First-principles data

Calculations on AsO₂ (arsenic dioxide) in No. 62 with r²SCANh yield a magnetic moment per atom of 0.00 μB/atom.
Calculations on ScAsTe in No. 129 with PBE yield a magnetic moment per atom of 0.00 μB/atom.
Calculations on Cd₂CrVO₆ in No. 14 with r²SCAN+U yield a magnetic moment per atom of 0.00 μB/atom.
Calculations on NaMnGa₂As in No. 129 with PBE yield a magnetic moment per atom of 0.00 μB/atom.